| compound | space group | functional | remark | magnetic moment [Bohr magnetons per atom] |
|---|---|---|---|---|
| AgBaO₂ | #123 | r²SCAN | - | 0.0 |
| Ag₅PO₄Se | #129 | r²SCAN | - | 0.0 |
| LuBiO2Cl2 | P4/nmm | r2SCAN+rVV10 | - | 0.0 |
| Cd2GeSiAs4 | I-4 | r2SCAN+rVV10 | - | 0.0 |
| mixed-valence perovskite AuCsI₃ | - | r²SCAN | - | 0.0 |
| Nb₃SnS₆ | #162 | r²SCAN | - | 0.0 |
| Li5Mn2N4 | P-42m | r²SCAN | - | 0.0 |
| Ni₃Cu₂O₈ | #12 | r²SCAN | - | 0.0 |
| SrPd2Sb2 | P4/nmm | r²SCAN | - | 0.0 |
| EuFe4P12 | Im-3 | r²SCAN | - | 0.3 |
| Na3U2Sb4 | P63/mcm | PBE | - | 0.7 |
| FeThLiH₅ | #44 | r²SCAN | - | 0.0 |
| KLa(CO3)2 | I-42d | r²SCAN | - | 0.0 |
| TaMn₂O₆ | #136 | PBE | - | 0.0 |
| TlNbK₂Po₄ | #121 | r2SCAN+rVV10 | - | 0.0 |
| BaSbF | Pnma | r2SCAN+rVV10 | - | 0.0 |
| AlGdLi₂S₄ | #121 | r²SCAN | - | 0.0 |
| PdTa₃H₃ | #123 | PBE | - | 0.0 |
| PtCs₂I₄Cl₂ | #139 | r2SCAN+rVV10 | - | 0.0 |
| ZnPdBa₇ | #12 | r²SCAN | - | 0.2 |
| open-framework Si (Si24) | - | LAK | - | 0.0 |
| Au3TeBr | P21/m | r2SCAN+rVV10 | - | 0.0 |
| RbCo2F6 | P42/mmc | r2SCAN+U | - | 0.1 |
| MgAc₂SiO₆ | #36 | r²SCAN | - | 0.0 |
| Al₂CoNiO₆ | #146 | r2SCAN+U | - | 0.3 |
| Pd₃NaO₄ | #223 | r²SCAN | - | 0.0 |
| Co₃Cs₄O₈ | #81 | r2SCAN+U | the magnetic order is undecided | 0.0 |
| KOsCl6 | F-43m | r2SCAN+rVV10 | - | 0.0 |
| Cs3CrMoF9 | R3m | PBE | - | 0.0 |
| BiPbO₂F | #62 | r2SCAN+rVV10 | - | 0.0 |
| KB2O3F | P63 | PBE | - | 0.0 |
| CuNiC₂N₄ | #14 | r2SCAN+rVV10 | - | 0.0 |